DFT results

CaCu5-type LaCu5 (space group P6/mmm) by RPBE => unit-cell parameter a 5.2605 Å, unit-cell edge length c 4.1639 Å [lab value: a = 5.169 Å (CaCu5 type)]
layered hexagonal (held flat) GaN with Ca on 25% of the cation sites and Ta on 12.5% of the cation sites, stress-free, one quasi-random Ga30Ca12Ta6N48 cell by r2SCAN (remark: not checked against measurements) => a lattice parameter 3.556 Å, unit-cell edge c 4.607 Å
polar o-phase HfO₂ with Ce replacing 6.25% of the cations plane by plane, in adjacent cation planes normal to its b axis, stress-free, Hf30Ce2O64 cell by r²SCAN+rVV10 => a lattice parameter 5.252 Å, b-axis lattice constant 5.047 Å, unit-cell edge c 5.070 Å
(Ca, Hf)-codoped Al₀.₆₇Sc₀.₃₃N in the rocksalt structure (2.08% and 2.08% of cation sites, respectively), stress-free, one quasi-random Al30Sc16HfCaN48 cell by PBEsol (remark: not checked against measurements) => a lattice parameter 4.242 Å
YCu₂Ge₂ (space group I4/mmm) by r2SCAN => unit-cell parameter a 4.034 Å, unit-cell edge length c 10.249 Å [lab value: a = 4.035, c = 10.303 Å (CeAl2Ga2 type)]
wurtzite Ga0.75Sc0.25N with Lu on 2.08% of the cation sites, stress-free, one quasi-random Ga35Sc12LuN48 cell by PBEsol (remark: not checked against measurements) => a lattice parameter 3.279 Å, unit-cell edge c 5.204 Å
ytterbium-doped wurtzite GaN (8.33% of cation sites), stress-free, one quasi-random Ga44Yb4N48 cell by r2SCAN (remark: not checked against measurements) => a lattice parameter 3.231 Å, unit-cell edge c 5.217 Å
Ti (space group P6₃/mmc) by r2SCAN => unit-cell parameter a 2.936 Å, unit-cell edge length c 4.639 Å
magnesium-doped wurtzite ZnO (33.3% of cation sites), (0001) film at 0% biaxial strain, one quasi-random Zn32Mg16O48 cell by r2SCAN (remark: not checked against measurements) => a lattice parameter 3.247 Å, unit-cell edge c 5.173 Å
Al₀.₇₅Sc₀.₂₅N with 16.7% cation-site Ga doping in the layered-hexagonal (h-BN-type) phase, layers held planar, clamped to the wurtzite phase's (0001) plane at +3% biaxial strain, one quasi-random Al28Sc12Ga8N48 cell by r²SCAN+rVV10 (remark: not checked against measurements) => a lattice parameter 3.324 Å, unit-cell edge c 4.413 Å
HfO₂:Ba (Pca2₁, 6.25% cation-site substitution, 3.12% of O sites vacant for charge balance), (001) film at +2% biaxial strain, one quasi-random Hf30Ba2O62 cell by PBEsol (remark: not checked against measurements) => a lattice parameter 5.379 Å, b-axis lattice constant 5.117 Å, unit-cell edge c 5.045 Å
wurtzite AlN co-doped with Li (16.7% of cation sites) and V (16.7% of cation sites), stress-free, one quasi-random Al32Li8V8N48 cell by HSE06 (remark: not checked against measurements; only r2SCAN+rVV10 found the lowest electronic state) => a lattice parameter 3.149 Å, unit-cell edge c 4.957 Å
wurtzite AlN co-doped with Mg (16.7% of cation sites) and Ta (8.33% of cation sites), (0001) film at -1% biaxial strain, one quasi-random Al36Mg8Ta4N48 cell by r2SCAN (remark: not checked against measurements) => a lattice parameter 3.152 Å, unit-cell edge c 5.070 Å
silicon-doped rocksalt Al₀.₇₅Sc₀.₂₅N, dopant site fraction 6.25%, compensating cation-vacancy site fraction 2.08%, stress-free, one quasi-random Al32Sc12Si3N48 cell by r2SCAN (remark: not checked against measurements) => a lattice parameter 4.167 Å
GaN with 33.3% cation-site Nd doping in the layered-hexagonal (h-BN-type) phase, layers held planar, stress-free, one quasi-random Ga32Nd16N48 cell by PBEsol (remark: not checked against measurements) => a lattice parameter 3.577 Å, unit-cell edge c 5.066 Å
wurtzite AlN co-doped with Ca (16.7% of cation sites) and Zr (16.7% of cation sites), (0001) film at +2% biaxial strain, one quasi-random Al32Ca8Zr8N48 cell by PBEsol (remark: not checked against measurements) => a lattice parameter 3.376 Å, unit-cell edge c 5.014 Å